Simulation summary

We ran HSE06 (partly with r2SCAN force constants) + T-matrix on Si on Be's site in wurtzite BeO (space group P63mc) (charge +2) (remark: not checked against measurements; the defect's scattering is probably a little low; a charged defect's resonance can depend on the cell's size) and found that its first (lowest) phonon-scattering resonance frequency, from phase shifts, whether sharp or broad is 9.5 THz.
We ran r2SCAN+rVV10//rev-vdW-DF2 on the reaction Mo(NH3)Cp2* → Mo(NH2)Cp2* + H* on Mo/N-terminated β-Mo2N(001) (remark: the same calculation in rev-vdW-DF2 missed its lab check; an adsorbate's ring lies on the surface, and has nearly left its metal) and found that its activation energy from the adsorbed reactant is 0.78 eV.
We ran HSE06 on a nearest-neighbor N_O–N_O pair in tetragonal GeO2 (charge +1, spin 1/2, about C1 symmetry, nucleus: O with 3 Ge at 1.87 to 1.92 Å, 2.46 Å from the atom with the most spin) (remark: this charge is never the stable one) and found that its ¹⁷O isotropic hyperfine coupling constant is 1.21 MHz, its anisotropic ¹⁷O hyperfine coupling constant b (A∥ = a + 2b) is -11.0 MHz, its ¹⁷O quadrupole coupling constant is 7.19 MHz, its asymmetry parameter η is 0.13, its Voronoi atomic spin population ρ is 0.058 electrons and its spin-up minus spin-down p occupation in the atom's PAW sphere is 0.051 electrons.
When the reaction 2 NiCp2(g) + 13/4 [AlH(CH3)2]2(g) → Ni2Al3(s) + 7/2 Al(CH3)3(g) + 4 CpH(g) + 5/2 CH4(g) is calculated with rev-vdW-DF2 (remark: this method missed its lab check, putting depositions too far uphill), the reaction energy without zero-point or thermal corrections is -4.53 eV, the Δ_rG at 200 °C, p_i = 1 bar for every gas is -7.35 eV, the Δ_rG at 300 °C, p_i = 1 bar for every gas is -7.98 eV and the Δ_rG at 400 °C, p_i = 1 bar for every gas is -8.59 eV.
We ran r2SCAN on an O atom (bonded to 3 Ga; to 2 Ga without the defect; 3.75 Å from the defect) at interstitial H (charge -1; as a hydroxyl; nearest metals Ga at 2.5 Å, Ga at 2.5 Å, Ga at 2.6 Å, Ga at 2.6 Å and Ga at 2.9 Å) in amorphous ternary oxide containing indium and gallium in a mole ratio of 1 to 5 (remark: not checked against measurements; a learned potential made the glass; metals trap two of the electrons, and in HSE06 such forms are almost never as stable as charge +1; includes a lasting rearrangement of the glass; without the cell's charged background, about 0.2 eV higher per unit of positive charge; with the core hole its sign may differ) and found that its O 1s XPS binding energy shift (initial-state approximation) referenced to the mean of all O sites in the defect-free film is -0.08 eV and its O 1s binding energy shift in the initial-state approximation, relative to the same atom without the defect is 0.11 eV.
When the band of the S-H stretch of weakly hydrogen-bonded SH2 bonded to Zn (the 3rd highest in wavenumber of 4 such; one mode per cell) on zinc-blende ZnS(110) with 1 ML of H2S (one per surface Zn), one-third dissociated into SH and H (in-plane cell area of 1.2 nm²) is calculated with r2SCAN+rVV10 (remark: rough for a hydrogen-bonded group), the Morse-corrected vibrational frequency is 2176 1/cm.
When MoO2Cl2/GaP(110), clean surface (molecular adsorption, coverage 0.80 nm⁻²) is calculated with RPBE-D3//r2SCAN+rVV10 (remark: the same calculation in r2SCAN+rVV10 missed its lab check), the adsorption energy (negative if bound) is -1.40 eV.
When a zero-bias junction of w-ZnO(0001) with Hf-terminated HfN(111) on both sides (8 cation planes thick, rock-salt HfN strained to fit the film, single domain, planes counted from the interface that the polarization points away from) is calculated with r2SCAN+rVV10 (remark: not checked against measurements; an interface reacted), the out-of-plane polar offset Δz(cation–anion) at cation plane 1 is 3.04 angstrom, the out-of-plane polar offset Δz(cation–anion) at cation plane 2 is 0.61 angstrom, the out-of-plane polar offset Δz(cation–anion) at cation plane 3 is 0.62 angstrom, the out-of-plane polar offset Δz(cation–anion) at cation plane 4 is 0.62 angstrom, the out-of-plane polar offset Δz(cation–anion) at cation plane 5 is 0.62 angstrom and the out-of-plane polar offset Δz(cation–anion) at cation plane 6 is 0.62 angstrom.
We ran RPBE on rescaled r2SCAN geometries on a F_i center in vanadium silicide (VSi2) (space group #180) (F incorporated from HF with loss of H2, at its preferred site coordinated to 1 Si and 2 V) (remark: not checked against measurements) and found that its solution energy without ZPE correction is 4.44 eV and its solution energy including r2SCAN zero-point energy is 4.42 eV.
We ran r2SCAN+rVV10 on a bilayer of MoSiGeN4 (N-Si-N-Mo-N-Ge-N from the bottom) on MoSi2N4 in AbBcBbA CaAbAaC stacking (site letters run upward, cations lowercase and anions uppercase, layers constrained to equal in-plane lattice constants) (remark: not checked against measurements) and found that its E_v(Γ) vs. top-surface vacuum level is -5.932 eV, its layer-projected weight of the valence band maximum (VBM) on layer 1 from the bottom is 6 %, its layer-projected weight of the valence band maximum (VBM) on layer 2 from the bottom is 94 %, its conduction band edge at K with respect to the vacuum level above the slab is -4.397 eV, its layer-projected weight of the conduction band minimum (CBM) on layer 1 from the bottom is 100 % and its layer-projected weight of the conduction band minimum (CBM) on layer 2 from the bottom is 0.00 %.
We ran LAK on r2SCAN geometries on a Ga atom (bonded to 4 O; 3.74 Å from the defect) at an O vacancy holding two H (charge 0; as two H on metals; the missing O was bonded to 2 In, 1 Ga and 1 Zn; nearest metals In at 2.0 Å, In at 2.2 Å, Ga at 2.3 Å, Zn at 2.8 Å and Ga at 3.3 Å) in a-InGaZnO (In:Ga:Zn = 3:1:2) (remark: such values missed their lab check; a learned potential made the glass; includes a lasting rearrangement of the glass) and found that its ⁷¹Ga quadrupole coupling C_Q (eQV_zz/h) is -10.0 MHz.
When the band of the symmetric Mo-O stretch of O bonded to Ir and Mo (one mode per cell) at the reacting site before the step MoO2Cl* → MoO2* + Cl* (earlier: MoO2Cl2 dissociates at its bond to Cl) on bare Ir(111) (1.0 nm² cell) is calculated with rev-vdW-DF2 (remark: such values missed their lab check in r2SCAN+rVV10), the harmonic frequency is 787 1/cm.
When the reaction HCOOH* → HCOO* + H* on Ru(0001) precovered with 1.3 hfac per nm² (1.59 nm² cell, hfac: hexafluoroacetylacetonate) is calculated with rev-vdW-DF2, the d(O–H) at the transition state for the bond being cleaved is 1.40 angstrom, the magnitude of the TS imaginary frequency with the slab atoms held fixed is 979 1/cm, the net QTAIM charge on the adsorbate in the transition state is -0.37 e and the zero-point energy correction to the forward activation energy is -0.21 eV.
When the H interstitial near the interfaces of a ZrO2/SiO2/Si(001) gate stack (first SiO2/ZrO2 interface (no. 2), 0.7 Å into the amorphous SiO2, 1 O bonding in the +1 charge state, 1 Zr bonding in the -1 charge state) is calculated with r2SCAN (remark: one site in one model; the H stays a proton, with its electrons on the stack's own atoms; its depth differs with its charge; the same calculation in HSE06 missed its lab check), the effective correlation energy U_eff at charge state 0 is -3.82 eV.
When CoCp2 adsorbed on hydroxylated monoclinic HfO2(001), with 7.6 bridging OH per nm² (molecular adsorption, coverage 0.95 nm⁻²) is calculated with r2SCAN+rVV10, the Bader charge on the adsorbate (net, positive for electron loss) is 0.03 e, the shift in the local vacuum level above the surface upon adsorption is -0.47 eV and the absolute Hirshfeld spin moment of the adsorbate is 0.96 μ_B.
When La/Nb co-doped orthorhombic Pbcn HfO2 with 6.25% La and 6.25% Nb on the cation sites (Hf28La2Nb2O64 SQS supercell, one configuration, matched to the polar phase's (001) plane at -2% biaxial strain, own lowest-energy orientation) is calculated with PBEsol (remark: not checked against measurements), the shortest axis of the pseudocubic unit cell is 4.955 angstrom, the b_pc (a_pc ≤ b_pc ≤ c_pc) is 5.147 angstrom and the longest edge of the pseudocubic cell is 5.646 angstrom.
We ran rev-vdW-DF2 on CH3COOH/IrO2(110) (clean surface) (molecular adsorption, coverage 0.83 nm⁻²) (remark: the same calculation in r2SCAN+rVV10 missed its lab check; the thin slab distorts; at best metastable, as a reacted form is lower in r2SCAN+rVV10) and found that its adsorption energy (negative if bound) is -1.84 eV.
When a surface Ge atom (bonded to 3 Si, and to Zn of the adsorbate; 0.4 Å below the adsorbate-free surface's top heavy atom) beside reacted ZnEt2 (split into C2H5Zn (on Ge) and C2H5 (on Si)) on clean Si0.5Ge0.5(100)-p(2×2) with buckled dimers (areal coverage of 0.82 per square nanometer) is calculated with PBEsol ΔSCF on r2SCAN+rVV10 geometries (remark: its lab check passed, but had no case like this; one random arrangement of the alloy; a 3p hole stands in for the 3d one; other products may be lower), the BE(Ge 3d5/2) relative to E_vac of the surface prior to adsorption (single-line experimental calibration) is 33.84 eV and the germanium 3d5/2 core-electron binding energy shift (ΔCEBE) from the same level in the substrate is -0.08 eV.
We ran CCSD(T)//PBE0-D3(BJ) on the gas-phase reaction PtF4 → PtF3 + F (remark: not checked against measurements; the program warned about an electronic state; spin-orbit coupling is treated only roughly) and found that its molar enthalpy of reaction at 298 K is 269.8 kJ mol⁻¹.
We ran PBE0-D3(BJ)//ωB97X-D3(BJ) on the gas-phase protolysis Ti(CH3)2Cp2 + N2H4 → Ti(NH2NH)(CH3)2Cp + CpH (remark: the same calculation in ωB97M-V missed its lab check on transition metals' reaction enthalpies) and found that its enthalpy change from reactants to products at 298 K is 31.4 kJ mol⁻¹.
We ran r2SCAN on a V_N–2F complex near the interface of Si3N4 on the polar GaN faces (Ga-face GaN(0001)/Si3N4, interface no. 1, 1.4 Å on the GaN side) (remark: one site in one model; the defect moves or rebonds away from this site; not checked against measurements) and found that its binding energy (positive if bound) relative to 2 separate atoms of interstitial F 4.9 Å into the GaN (Fermi level at the VBM of GaN) is 8.22 eV, its binding energy (positive if bound) relative to 2 separate atoms of interstitial F 4.9 Å into the GaN (Fermi level at mid-gap of GaN) is 7.68 eV and its binding energy (positive if bound) relative to 2 separate atoms of interstitial F 4.9 Å into the GaN (Fermi level at the CBM of GaN) is 5.32 eV.
We ran r2SCAN+rVV10//rev-vdW-DF2 on BHOC(CH3)(CHC(CH3)(O)) adsorbed on Pt(111) (remark: the same calculation in rev-vdW-DF2 missed its lab check) and found that its ΔE_form (ref. BH3(g), H2O(g), CH4(g), H2(g)) is 2.20 eV.
When lanthanum- and tungsten-doped TiO2 anatase (2 La and 1 W in place of titanium in 8 formula units) (stress-free P1 cell, most stable atomic arrangement found, axes from the ideal anatase lattice (a ≤ b), evaluated for a single domain at 0 K with strain clamped) is calculated with LDA (remark: the same calculation in r2SCAN+rVV10 missed its lab check; the anatase cell is probably only metastable; the anatase cell is partly reconstructed), the principal static dielectric constant ε_2 (ε_1 ≤ ε_2 ≤ ε_3) is 19.2 and the static dielectric constant κ along the highest-permittivity principal axis is 24.2.
When the aqueous cleavage of the Ge-Ge bond of Ge(GeH3)(OH)2-GeH3 (a cluster model of germanium) by two HF (3 further explicit waters, etchant at 1 mol/L, its parts already together, associative path) is calculated with r2SCAN-D4/SMD//B3LYP-D4 (remark: this method missed its lab check), the G_rel of the reactant complex (RC) at 25 °C, with the infinitely separated reactants set to zero is 9.5 kJ mol⁻¹ and the G_rel of the product complex (25 °C, reference: infinitely separated reactants) is -1.0 kJ mol⁻¹.
When MoO2Cl2 adsorbed on silicon (100)-(2×1) terminated with one Br per dimer atom (molecular adsorption, coverage 0.85 nm⁻²) is calculated with r2SCAN+rVV10 (remark: at best metastable, as a reacted form is lower in r2SCAN+rVV10), the minimum non-bonding separation of adsorbate Mo from surface Br is 3.72 angstrom, the largest Mo-O bond length change, adsorbed minus free molecule is 0.004 angstrom and the largest Mo-Cl bond length change, adsorbed minus free molecule is 0.000 angstrom.
When Ga on Al's site next to Zr on Al's site in α-Al2O3 (space group R-3c) (charge +1, atom: O with 2 Al at 1.87 to 1.88 Å, 1 Ga at 2.10 Å and 1 Zr at 2.14 Å, 2.1 Å from the defect) is calculated with r2SCAN, the QTAIM atomic charge of O in the ground state is -1.53 e and the Bader charge difference Δq of O (defective minus pristine crystal) is 0.15 e.
When vacancy-mediated migration of Be in titanium carbide (TiC) (space group #225) (on the Ti sublattice, in a pair with one Ti vacancy) is calculated with r2SCAN (remark: not checked against measurements), the solute–vacancy binding energy (positive = attractive) is 1.34 eV.
When a Mo_Si center in 3C-SiC (total magnetic moment 1 μB for q = +1 and 2 μB for q = 0) is calculated with HISS (remark: such values missed their lab check), the vertical emission energy for recombination of a conduction band electron with the defect in charge state +1 is 1.00 eV, the vertical defect-to-conduction-band transition energy, initial charge 0 is 1.73 eV, the vertical PL energy, valence band hole captured by the defect at q = 0 is 1.03 eV and the Franck-Condon photoionization energy for hole release from charge +1 is 1.76 eV.
We ran PBEsol on a Br_i center in c-BN (lowest-energy structure on the migration pathway) (remark: a rival form or path lies close; not checked against measurements) and found that its lowest principal value of the force dipole tensor at defect charge q = -1, Fermi level at the top of the valence band (positive when it dilates the crystal) is 38.5 eV, its elastic dipole tensor, middle principal component, q = -1, E_F at VBM, positive if the defect expands the lattice is 54.8 eV and its highest principal component of the elastic dipole tensor, P_max (charge state -1, Fermi level at the valence band maximum, positive for expansion of the host) is 98.7 eV.
When the reaction Si2Cl6* → 2 SiCl3* on Si-terminated CoSi2(111) precovered with 2.7 (EtCp) per nm² (in-plane cell area 1.49 nm²) is calculated with harmonic transition-state theory on RPBE//rev-vdW-DF2 (remark: only an estimate, as no saddle converged; may be too fast, as any rise to the separated fragments isn't counted), the log₁₀ of the reaction probability per gas-surface collision at 300 °C, without blocking by the layer is -27.0.
We ran rev-vdW-DF2 on r2SCAN+rVV10 geometries on the reaction Ti-O + H2S → Ti-SH + H-O of one molecule with one Ti-O bond in amorphous phase of TiO2 (lowest value found among bonds of this type) (remark: barely checked against measurements; a learned potential made the glass; probably about 0.2 eV too low, to judge by coupled cluster on molecules; the search is unsure in glasses with a metal; the molecule may have easier ways to react; the attacked bond doesn't fully break; includes a lasting rearrangement of the glass) and found that its barrier height ΔE‡ relative to the infinitely separated molecule and glass is 0.85 eV.
We ran r2SCAN with HSE06 band edges on a Ru_Sn center in ordered inverse spinel Zn2SnO4 (space group #91) and found that its E_ZPL (hole capture, initial charge 0) is 2.04 eV, its lattice relaxation energy for hole capture by the 0 charge state is 0.65 eV, its ⟨ħω⟩ (h⁺ capture, initial q = 0) is 66 meV, its lower-bound estimate of the Huang–Rhys parameter S for hole trapping in charge state 0 is 9.8, its ΔE_b (classical, nonradiative hole capture, q = 0) is 0.75 eV and its emission FWHM at 300 K for hole capture in charge state 0 is 0.53 eV.